Na4TeO5 (P-1) (at 4 GPa) was studied in GGA-PBE, where its mean electron mass equals 0.45 electron masses.
orthorhombic SnCSi2O8 (Imm2, #44) was studied in GGA-PBEsol, where its mean electron mass equals 0.34 electron masses.
Within GLLB-SC, trigonal ordered W0.5Mo0.5Te2 (P-3m1, #164) is found to have a mean electron mass of 0.50 electron masses.
Within r2SCAN meta-GGA, Ga6P3As2Sb (P1) is found to have a mean electron mass of 0.08 electron masses.